monoclinic HfO₂, hafnium vacancy complexed with a tungsten dopant on a hafnium site, charge -3, spin 1/2, about C1 symmetry, nucleus: O with 1 W at 1.85 Å and 1 Hf at 2.01 Å, 1.85 Å from the atom with the most spin by HSE -> isotropic ¹⁷O hyperfine coupling a 0.92 MHz, axial ¹⁷O hyperfine coupling b (A∥ = a + 2b) -13.1 MHz, net spin on the atom (in its Voronoi cell) 0.083 electrons, net p spin on the atom (in its PAW sphere) 0.040 electrons
α-Al2O3 (space group R-3c), N on O's site next to Zn on Al's site, charge 0, spin 1, about C1 symmetry, nucleus: O with 4 Al at 1.85 to 2.01 Å, 2.63 Å from the atom with the most spin by HSE -> isotropic ¹⁷O hyperfine coupling a -4.71 MHz, axial ¹⁷O hyperfine coupling b (A∥ = a + 2b) -4.07 MHz, quadrupole coupling eQVzz/h of ¹⁷O 2.02 MHz, field-gradient asymmetry η 0.41, net spin on the atom (in its Voronoi cell) 0.042 electrons, net s spin on the atom (in its PAW sphere) 0.001 electrons